1. splitting of adsorbed H2 into 2 adsorbed hydrogen atoms on the rhodium (111) surface carrying 3.0 CH2CHCH2 species per square nanometer, in-plane cell area 1.01 nm²: harmonic transition-state theory on RPBE//rev-vdW-DF2 base-10 logarithm of the per-site reverse rate constant in s⁻¹ at 300 °C and unit coverages 6.9, log10(s_r) at 300 °C, with s_r the reactive sticking coefficient without blocking by the layer -2.9
2. fragmentation of surface-bound SiH3SiH into surface-bound SiH3 and SiH on the silicon-terminated (10-11) face of MoSi2 in its hexagonal form: harmonic transition-state theory on rev-vdW-DF2 (remark: this method missed its lab check on barriers; an earlier saddle may be higher) base-10 logarithm of the per-site reverse rate constant in s⁻¹ at 300 °C and unit coverages 3.7
3. elementary step Co(PF3)3* → Co(PF3)2* + PF3* on CoSi(100) with mixed Co/Si termination: harmonic transition-state theory on RPBE//rev-vdW-DF2 (remark: a bond is so stretched that an adsorbate may be little more than its pieces; no saddle, as the path falls straight to the products) base-10 logarithm of the per-site reverse rate constant in s⁻¹ at 300 °C and unit coverages -0.5
4. the reaction HCl* + O* → OH* + Cl* on Al-terminated Al3Ti(110): harmonic transition-state theory on rev-vdW-DF2 (remark: this method missed its lab check on barriers; no saddle was found on the path) base-10 logarithm of the per-site reverse rate constant in s⁻¹ at 300 °C and unit coverages 9.9